With r2SCAN+rVV10 on rescaled rev-vdW-DF2 geometries, we obtain for Br substituting for one Si atom in the outermost layer of the Si/Ti-terminated C54-TiSi2(131) surface (bromine atom shifts off its nominal site on relaxing, crystal axes a < b < c) (remark: the same calculation in rev-vdW-DF2 missed its lab check on pure metals) a reaction energy for substituting Br for Si, consuming HBr(g) and yielding ½ H2(g) and Si(s) of -1.88 eV and a segregation energy ΔE_seg referenced to a like site 4.6 Å beneath the surface (negative values favour this site) of -3.76 eV.